When a two-dimensional (2D) nanosheet of ZnBi2S4 is calculated with DFT-PBE, the calculated band gap Eg is 1.25 eV.
We ran DFT (LDA) on Zr2Ni2In (#127) and found that its calculated band gap Eg is 0.00 eV.